PBE+U run on orthorhombic BaMn2Ge2O7 (Cmcm) finished: energy of formation = -2.37 eV per atom
DFT (PBE) run on trigonal WSiC2 (P3m1) finished: energy of formation = 0.21 eV per atom
DFT (PBEsol) run on rhombohedral Mg4SSeTe2 (R3m) finished: energy of formation = -1.02 eV per atom
PET-MAD-S 1.6 (machine-learned potential) run on trigonal TaSiGe2 (P3m1) finished: energy of formation = 0.58 eV per atom